DFT results

[r2SCAN+rVV10, from the Fermi surface] NiAs-type ScTe: mean plasma frequency = 3.21 eV
[r2SCAN, from the Fermi surface] orthorhombic Au1 Ge1 Te1 (space group Pmn2_1, #31): mean plasma frequency = 3.56 eV
[r2SCAN, from the Fermi surface] orthorhombic Rh2 Sr3 (space group Cmmm, #65): mean plasma frequency = 2.61 eV
[r2SCAN, from the Fermi surface] MoRu3 (space group P63/mmc): mean plasma frequency = 5.66 eV
[r2SCAN, from the Fermi surface] cubic C1 N3 Ta4 (space group Pm-3m, #221): mean plasma frequency = 9.66 eV
[r2SCAN, from the Fermi surface] eta-carbide W4Ni2C: mean plasma frequency = 3.58 eV
[r2SCAN, from the Fermi surface] hexagonal Ag2 Li1 Sr1 (space group P6_3/mmc, #194): mean plasma frequency = 4.81 eV
[r2SCAN, from the Fermi surface] orthorhombic Au1 N1 Sr2 (space group Cmcm, #63): mean plasma frequency = 0.84 eV
[r2SCAN, from the Fermi surface] hexagonal B4 Sc1 V1 (space group P6/mmm, #191): mean plasma frequency = 3.86 eV
[r2SCAN, from the Fermi surface] monoclinic Cd3 In1 Mg6 (space group P2_1/m, #11): mean plasma frequency = 5.35 eV
[r2SCAN, from the Fermi surface] hexagonal B1 S1 Ta2 (space group P6_3/mmc, #194): mean plasma frequency = 5.30 eV
[r2SCAN+rVV10, from the Fermi surface] monoclinic S2 Tc3 Tl2 (space group C2/m, #12): mean plasma frequency = 2.37 eV
[r2SCAN+rVV10, from the Fermi surface] tetragonal Mo2 Nb3 (space group I4/mmm, #139): mean plasma frequency = 7.40 eV
[r2SCAN, from the Fermi surface] cubic N1 Nb4 Re2 (space group Fd-3m, #227): mean plasma frequency = 2.59 eV
[r2SCAN, from the Fermi surface] orthorhombic Cs1 Pt1 Tl4 (space group Pmma, #51): mean plasma frequency = 2.85 eV
[r2SCAN, from the Fermi surface] TaB (space group Cmcm): mean plasma frequency = 5.12 eV
[r2SCAN+D4, from the Fermi surface] ZrSiTe (space group P4/nmm): mean plasma frequency = 3.50 eV
[r2SCAN, from the Fermi surface] orthorhombic Ca1 Pd2 Si1 (space group Pnma, #62): mean plasma frequency = 3.69 eV
[r2SCAN, from the Fermi surface] rhombohedral Ge1 Sb3 Se6 (space group R3, #146): mean plasma frequency = 1.59 eV
[r2SCAN, from the Fermi surface] tetragonal N2 Ti1 W1 (space group P4/mmm, #123): mean plasma frequency = 8.67 eV
[r2SCAN, from the Fermi surface] orthorhombic Nb2 Ru3 Zn1 (space group Cmmm, #65): mean plasma frequency = 3.16 eV
[r2SCAN, from the Fermi surface] LiCu2Si (space group Fm-3m): mean plasma frequency = 7.78 eV
[r2SCAN, from the Fermi surface] orthorhombic In4 Li1 Sr1 (space group Cmcm, #63): mean plasma frequency = 4.52 eV
[r2SCAN+rVV10, from the Fermi surface] LiHfSe2 (space group P-3m1): mean plasma frequency = 4.31 eV